compound; space group; method; result
Na2(HF2)F2; #10; DFT-r2SCAN; "hole effective mass along b 7.3 m₀; m_h* (13° from a) 15 m₀"
NASICON-type rubidium zirconium phosphate; -; DFT-r2SCAN; "effective hole mass parallel to the ab plane 2.4 m₀; c-axis hole mass m_h,c 6.4 m₀"
CH7N9; P21/c; r2SCAN+rVV10; "c-axis hole mass m_h,c 7.5 m₀; hole effective mass along b 20 m₀"
LiLa2AsO6; #12; DFT-r2SCAN; "m_h* (11° from a) 1.4 m₀; hole effective mass along b 1.7 m₀; hole effective mass m_h* at 11° from the (001) normal 3.7 m₀"
Mn3CrP6Te2O24; P1; r2SCAN+U; "m_h* (13° from c) 7.7 m₀; m_h* (10° from a) 31 m₀"
RbKNa2S2; #99; r2SCAN+rVV10; "effective hole mass parallel to the ab plane 1.7 m₀; c-axis hole mass m_h,c 11 m₀"
Tl2Cd3F8; #12; DFT-r2SCAN; "effective mass of holes in a direction inclined at 24° to [10−1] 2.9 m₀; effective mass of holes in a direction inclined at 18° to [101] 3.2 m₀; hole effective mass along b 6.6 m₀"
Rb2LiBaCl5; Cmc21; r2SCAN+rVV10; "hole effective mass along b 1.5 m₀; hole effective mass along a 6.5 m₀; c-axis hole mass m_h,c 7.3 m₀"
K2B2S5; #62; r2SCAN+rVV10; "c-axis hole mass m_h,c 1.5 m₀; hole effective mass along a 2.0 m₀; hole effective mass along b 29 m₀"
α-molybdenum trichloride; -; r2SCAN+U+rVV10; "m_h* (2° from c) 2.3 m₀; hole effective mass along b 3.8 m₀; m_h at 2° to the (100) plane normal 3.9 m₀"
Tl2TcI4Cl2; #12; r2SCAN+rVV10; "hole effective mass along b 0.54 m₀; c-axis hole mass m_h,c 0.66 m₀"
Ba2Te2S5; #2; r2SCAN+rVV10; "m_h at 8° to the (100) plane normal 0.70 m₀; m_h* (18° from c) 0.94 m₀; hole effective mass at 18° from the normal to the ac plane 4.5 m₀"
C12H10Br3N3O2; #2; r2SCAN+rVV10; "effective mass of holes in a direction inclined at 17° to [110] 4.1 m₀; effective mass of holes in a direction inclined at 7° to [1−10] 9.6 m₀"
SrSnF6; #166; DFT-r2SCAN; "effective hole mass parallel to the ab plane 2.0 m₀; c-axis hole mass m_h,c 13 m₀"
NaAgMnTe2; #156; r2SCAN+rVV10; "effective hole mass parallel to the ab plane 0.44 m₀; c-axis hole mass m_h,c 4.0 m₀"
SrCdBiH; #129; DFT-r2SCAN; "effective hole mass parallel to the ab plane 0.44 m₀; c-axis hole mass m_h,c 2.2 m₀"
Tl3La2NdTe6; #12; r2SCAN+rVV10; "hole effective mass m_h* normal to the (001) plane 0.24 m₀; hole effective mass along a 0.30 m₀; hole effective mass along b 0.30 m₀"
LaAgTe2; #38; r2SCAN+rVV10; "c-axis hole mass m_h,c 0.22 m₀; hole effective mass along a 1.2 m₀; hole effective mass along b 2.9 m₀"
Ga2AlCrSe6; #15; DFT-r2SCAN; "m_h* normal to the bc plane 0.37 m₀; hole effective mass along b 1.8 m₀; c-axis hole mass m_h,c 3.4 m₀"
K4CuP2S8; #2; r2SCAN+rVV10; "effective mass of holes in a direction inclined at 17° to [11−1] 19 m₀; m_h* (21° from a) 32 m₀"
NaTlCdF6; #102; DFT-r2SCAN; "effective hole mass parallel to the ab plane 2.5 m₀; c-axis hole mass m_h,c 6.8 m₀"
Ca2(O2)Br3; #12; r2SCAN+rVV10; "c-axis hole mass m_h,c 2.1 m₀; hole effective mass along b 21 m₀"
TlBaSeBr; #166; r2SCAN+rVV10; "effective hole mass parallel to the ab plane 2.7 m₀; c-axis hole mass m_h,c 7.5 m₀"
CsAsP2O8; #148; DFT-r2SCAN; "effective hole mass parallel to the ab plane 4.1 m₀; c-axis hole mass m_h,c 2.9 m₀"